* encounter complex in the gas-phase silyl-transfer reaction between NiCl2 and Si2H6 yielding Ni(SiH3)Cl and SiH3Cl, triplet: PBE0-D3(BJ)//ωB97X-D3(BJ) (remark: not checked against measurements) relative enthalpy at 298 K (vs. separated reactants) -41.2 kJ mol⁻¹
* the reactant complex of the gas-phase reaction Hf(CH3O)3Cp + HOSiH2OSiH2OH → Hf(OSiH2OSiH2OH)(CH3O)3 + CpH, singlet; path: direct proton transfer from the second OH; second reactant: a molecular model of a pair of neighbouring silanols; surface modeled: silica: PW6B95-D3(BJ)//ωB97X-D3(BJ) (remark: not checked against measurements) relative enthalpy at 298 K (vs. separated reactants) -79.8 kJ mol⁻¹
* product complex for the gas-phase silylation reaction ZrCl4 + SiHCl3 → Zr(SiCl3)Cl3 + HCl, singlet: r²SCAN-D4//ωB97X-D3(BJ) (remark: not checked against measurements) relative enthalpy at 298 K (vs. separated reactants) 163.1 kJ mol⁻¹
* intermediate of the gas-phase reaction SiCl(CH3)3 + Si(NH2)(OSiH3)3 → Si(CH3)3(NHSi(OSiH3)3) + HCl, singlet, whose only reacting bonds are the old H-N and the new Si-N; second reactant: a molecular model of an amino group on oxide; surface modeled: silicon oxynitride: PW6B95-D3(BJ)//ωB97X-D3(BJ) (remark: not checked against measurements) relative enthalpy at 298 K (vs. separated reactants) 15.6 kJ mol⁻¹